crystal & symmetry & case & method & theoretical band gap E_g [eV] & experiment \\
\hline
Li4Tl(CN2)2(NH2) & Cmm2 & - & DFT-HSE06 & 3.11 & - \\
TiW18O38 & P3 & - & r2SCAN+U & 1.30 & - \\
mercuric iodide (HgI2) & Cmce & - & HSE06+D3 & 2.38 & HgI2 (tetragonal, P42/nmc): band gap = 2.2 eV \\
Mg2SnCN4 & P-3m1 & - & DFT-r2SCAN & 3.28 & - \\
TlAsO3 & P21/c & - & DFT-HSE06 & 4.20 & - \\
Ga3LaO6 & C2/c & - & DFT-HSE06 & 4.63 & - \\
Li2RbI2Br & P-4m2 & - & DFT-HSE06 & 4.87 & - \\
Si3O6I & C2/m & non-spin-polarized & r2SCAN+rVV10 & 1.47 & - \\